First-principles data

MoNi3Pt3 [#176], (0001)-oriented surface, slab thickness = 6.4 Å | vdW-DF2 | theoretical band gap Eg 0.00 eV
β-C2CuRb, (110)-oriented surface, slab thickness = 12.6 Å | PBEsol | theoretical band gap Eg 1.66 eV
C3Si2W, film, in (010) orientation,, about 14 Å thick, orientation given in the ordered crystal's axes, with germanium in place of the outermost carbon | r2SCAN | theoretical band gap Eg 0.00 eV
CaPb2Te3 [#71], (010)-oriented surface, slab thickness = 9.6 Å | HSE06 | theoretical band gap Eg 1.58 eV
SSb6Se6Te2 [#8] | rev-vdW-DF2 | theoretical band gap Eg 0.17 eV
NbSiSb [P4/nmm] | HISS | theoretical band gap Eg 0.00 eV
CaInMg [#129], (100)-oriented surface, slab thickness = 13.4 Å | HSE06 | theoretical band gap Eg 0.00 eV
AgPd5Sn3 [#193] | HSE06 | theoretical band gap Eg 0.00 eV
Ir2InO6 [P-31m], (11-20) surface, 5.1 Å film | HISS | theoretical band gap Eg 0.92 eV
SbTaTi [#139], (001)-oriented surface, slab thickness = 21.4 Å | r2SCAN | theoretical band gap Eg 0.00 eV
C2HfTa [#129], (110)-oriented surface, slab thickness = 4.5 Å | HSE06 | theoretical band gap Eg 0.00 eV
PtS9SeSn4 [#8], atomically thin sheet, layer count 2 | HISS | theoretical band gap Eg 2.64 eV
Ba3Sr3La2In8 [I4/mmm] | HSE06 | theoretical band gap Eg 0.00 eV
Al4Ge2La2Ni [#139], (100)-oriented surface, slab thickness = 6.3 Å | r2SCAN | theoretical band gap Eg 0.00 eV
Cd3Mg2Se2Te3 [#44], (100)-oriented surface, slab thickness = 6.7 Å | HISS (remark: doubtful: the cells may differ in a second way, such as a distortion that only some of them made, so their differences needn't come from the stated change) | theoretical band gap Eg 2.59 eV
MgAl2O4 spinel [Fd-3m] | DD-RSH-CAM | theoretical band gap Eg 9.28 eV
Ti2ZnN [P63/mmc], (10-10) surface, 10.3 Å film | HSE06 | theoretical band gap Eg 0.00 eV
InTiZr4 [#10] | HSE06 | theoretical band gap Eg 0.00 eV
Li3Ni2O6Sb [#12], (010)-oriented surface, slab thickness = 13.4 Å | HISS | theoretical band gap Eg 4.81 eV
CuNi3Y2 [#194], (10-10)-oriented surface, slab thickness = 13.2 Å | PBEsol | theoretical band gap Eg 0.00 eV
Al3Cu2NiY3 [#189] | r2SCAN | theoretical band gap Eg 0.00 eV
HoNaS2 [#166] | PBEsol (remark: not the ground state; doubtful) | theoretical band gap Eg 0.27 eV
PSe3Sr [#14], (110)-oriented surface, slab thickness = 9.2 Å | HSE12 (remark: doubtful: the gap is so narrow that the bands may be crossed or inverted) | theoretical band gap Eg 0.05 eV
Ag2F5H2 [#71], (100)-oriented surface, slab thickness = 7.1 Å | OFR2 | theoretical band gap Eg 0.54 eV